Calculated properties

| Formula | Space group | System | Method | Remark | Result | measured |
|---|---|---|---|---|---|---|
| Mg | Fm-3m | (311) surface, 9.5 Å film | EAM (force field) | - | specific surface energy 0.4 J m-2 | Mg (P63/mmc): mean surface energy 0.79 J/m² |
| SrCuP | P63/mmc | neutral Cu-on-P antisite, 24-atom cell | GGA-PBEsol | doubtful | density of states within about 0.4 eV of the Fermi energy 0.249 states/eV per atom | - |
| In2SeS | No. 160 | two-dimensional crystal, 4 ML | r²SCAN+D3(BJ) | doubtful | ionization energy 6.1 eV | - |
| PtPdSi2 | Pmn21 | neutral Pd-on-Pt antisite, 32-atom cell | GGA-PBEsol | - | density of states within about 0.4 eV of the Fermi energy 0.277 states/eV per atom | - |
| W2NiCuAl4 | No. 123 | Nb_{W} defect (next to 8 Al and 4 Cu), 25% Nb-doped | SCAN | - | density of states within about 0.4 eV of the Fermi energy 0.674 states/eV per atom | - |
| Hf3ZrO8 | No. 121 | O_{i}[0] defect, 24-atom cell, chemical potentials of the pure elements | MACE-MPA-0+D3(BJ) (machine-learned potential) | - | formation energy E_f 2.2 eV | - |
| Fe3CoNi8 | Pmmm | - | WC | - | density of states within about 0.4 eV of the Fermi energy 0.802 states/eV per atom; DOS spin polarization near E_F -53.29 %; largest local magnetic moment (spin contribution) 2.844 μB | - |
| AlGa3P2As2 | Pm | - | MACE-MPA-0 (machine-learned potential) | - | enthalpy of formation -0.4 eV atom⁻¹ | - |
| BaFeCoAs2(100) surface | No. 119 | t_film = 3.9 Å | optB86b-vdW | doubtful | WF 4.4 eV | - |
| Zn2SnGeO6 | Ima2 | - | GGA-PBE | - | electron band mass 0.31 m_0 | - |
| tetragonal Mn2As | P4/nmm | Ge substituting for As, 1 in 8 | GGA-PBE | - | lattice parameter a 3.602 Å; c-axis lattice parameter 6.359 Å; mean distance between the dopant and its 9 nearest neighbours 2.526 Å; atomic volume change ΔΩ/Ω_0 0.224 % | - |
| TaAl(10-10) surface | No. 166 | t_film = 5.1 Å | PET-OMat-S (machine-learned potential) | - | specific surface energy 1.7 J m-2 | - |